Computed values

trigonal MnTaSb2 in P-3m1, No. 164 by r2SCAN meta-GGA → volume per atom 22 Å3/atom
tetragonal ZrTl4O4 in I-4, No. 82 by HSE06 hybrid DFT → computed energy band gap 2.6 eV